PtIr3GeSi3 (Pm, no. 6), uniaxial strain ε = +1.6% along [010]
functional: WC
density of states within about 0.2 eV of the Fermi level: 0.292 states/eV per atom

In2GaAlP4 (I-4, no. 82), -2% equibiaxial strain in (100)
functional: DFT (PBEsol)
mean electron effective mass: 0.29 electron masses